r2SCAN+D3(BJ) gives a neutral vacant Cu site in CuInAl4O8 (space group F-43m, #216) (56-atom cell, from the pure elements) a formation energy of 0.1 eV.
r²SCAN gives a neutral W vacancy (next to 2 Ge and 8 Si) in W3MoGeSi7 (space group Imm2) (36-atom cell, from the pure elements) a formation energy of 3.0 eV.
GGA-PBEsol gives a neutral B interstitial in Ca2Au3Zn4Sn (space group P-4m2) (30-atom cell, from the pure elements) a formation energy of 2.0 eV.
r2SCAN+rVV10 predicts that a neutral Ag vacancy in Rb2AgCrCl6 (space group Fm-3m) (40-atom cell, from the pure elements) has a formation energy of 1.4 eV.
r²SCAN predicts that a neutral Ge vacancy in Cu2MnGeS4 (space group Pmn21) (32-atom cell, from the pure elements) has a formation energy of 2.9 eV.
PET-MAD-S 1.6 (machine-learned potential) gives a neutral vacant In site (12-fold site) in Pd5In6 (space group C2/m, #12) (33-atom cell, Pd-rich) a formation energy of 0.3 eV.
r²SCAN predicts that a neutral Ge-on-Hf antisite defect in Hf2NbGe (space group P4/mmm, #123) (32-atom cell, from the pure elements) has a formation energy of 0.9 eV.
HSE gives a neutral Hf vacancy (site 2 of 3) in Hf3Nb4C2N5 (space group Cm) (42-atom cell, from the pure elements) (remark: doubtful: it includes the strain energy of another functional's geometry) a formation energy of 3.3 eV.
vdW-DF-C09 predicts that a neutral Zr-on-Au antisite defect in Zr4AuGa (space group P4/mcc, #124) (24-atom cell, from the pure elements) (remark: doubtful: it includes the strain energy of another functional's geometry) has a formation energy of 1.3 eV.
GGA-PBEsol gives a neutral vacant Sc site in ScAg2Zn (space group P4mm, #99) (32-atom cell, from the pure elements) a formation energy of 2.0 eV.
HSE gives a neutral vacant Br site in NaO2Br (space group P21/c, #14) (32-atom cell, from the pure elements) (remark: doubtful: it includes the strain energy of another functional's geometry) a formation energy of 1.3 eV.
GGA-PBEsol predicts that a neutral Pb vacancy (site 2 of 2) in TaFe2Pb3O9 (space group P-3m1) (30-atom cell, from the pure elements) has a formation energy of 2.8 eV.
MS1 predicts that a neutral vacant Hg site (site 2 of 4) in ordered Hg0.8Zn0.2Se0.4Te0.6 (space group Cm, #8) (30-atom cell, from the pure elements) (remark: doubtful: it includes the strain energy of another functional's geometry) has a formation energy of 1.4 eV.
vdW-DF-cx gives a neutral Al vacancy (next to 9 Al, 2 La and 1 Rh) in LaRhAl11 (space group P-1) (26-atom cell, from the pure elements) (remark: doubtful: it includes the strain energy of another functional's geometry) a formation energy of 0.7 eV.
r²SCAN predicts that a neutral Co-on-Mn antisite defect (next to 4 Co and 4 Ni) in Mn4Co3Ni (space group P4/mmm, #123) (32-atom cell, from the pure elements) has a formation energy of 0.3 eV.
GGA-PBEsol gives a neutral Se-on-Si antisite defect in a sheet of SiSbSe3 (30-atom cell, from the pure elements) a formation energy of 1.8 eV.
LDA predicts that a neutral vacant Ca site in ordered CaZnSi0.5Ge0.5 (space group P-6m2, #187) (24-atom cell, from the pure elements) (remark: doubtful: it includes the strain energy of another functional's geometry) has a formation energy of 3.6 eV.
r²SCAN gives a neutral O interstitial in Pd2CuAl3 (space group P-3m1, #164) (36-atom cell, from the pure elements) (remark: doubtful: it includes the strain energy of another functional's geometry) a formation energy of -1.5 eV.
r²SCAN predicts that a neutral H interstitial in VNbO4 (space group Pmma, #51) (24-atom cell, from the pure elements) has a formation energy of 1.3 eV.
PET-OMat-S (machine-learned potential) gives a neutral vacant H site (12-fold site) in hexagonal GdH3 (space group P-3c1, #165) (24-atom cell, Gd-rich) a formation energy of -0.1 eV.
HSE predicts that a neutral vacant As site in La8As3P3N (space group R-3m, #166) (30-atom cell, from the pure elements) (remark: doubtful: it includes the strain energy of another functional's geometry) has a formation energy of 3.4 eV.
GGA-PBEsol predicts that a neutral vacant Pt site (site 1 of 4) in Pt4Cu2Al9 (space group P3m1, #156) (45-atom cell, from the pure elements) has a formation energy of 3.1 eV.
HSE gives a neutral vacant Ga site in Sr2AgGa (space group P21/m, #11) (32-atom cell, from the pure elements) (remark: doubtful: it includes the strain energy of another functional's geometry) a formation energy of 1.0 eV.
MACE-MPA-0 (machine-learned potential) predicts that a neutral Sc vacancy (site 3 of 3) in Sc4InBiO (space group P21/m) (28-atom cell, from the pure elements) has a formation energy of 1.0 eV.
HSE predicts that a neutral vacant Te site in TaW3Se6Te2 (space group P-6m2, #187) (36-atom cell, from the pure elements) (remark: doubtful: it includes the strain energy of another functional's geometry) has a formation energy of 2.4 eV.
MACE-MPA-0 (machine-learned potential) gives a neutral vacant O site in Ba3OS2 (space group P-3m1, #164) (24-atom cell, from the pure elements) a formation energy of 5.1 eV.
r²SCAN predicts that a neutral C interstitial in RhPt2Cu8 (space group C2/m, #12) (33-atom cell, from the pure elements) has a formation energy of 1.8 eV.
GGA-PBEsol gives a neutral Na-on-Bi antisite defect in NaSc2BiO6 (space group R3, #146) (40-atom cell, from the pure elements) a formation energy of 5.7 eV.
rev-vdW-DF2 gives a neutral vacant Te site (site 1 of 4) in ordered Sn0.4Ge0.6Se0.2Te0.8 (space group Cm, #8) (30-atom cell, from the pure elements) (remark: doubtful: it includes the strain energy of another functional's geometry) a formation energy of 2.4 eV.
r²SCAN gives a neutral native K interstitial in K2P3 (space group Fddd, #70) (40-atom cell, P-rich) a formation energy of 2.5 eV.
MACE-MPA-0 (machine-learned potential) gives a neutral Co-on-P antisite defect in Ta4CoP (space group I422, #97) (24-atom cell, from the pure elements) a formation energy of 1.9 eV.
optB88-vdW gives a neutral vacant Ni site in Ti2Ir9Ni (space group P4/mmm, #123) (48-atom cell, from the pure elements) (remark: doubtful: it includes the strain energy of another functional's geometry) a formation energy of 1.7 eV.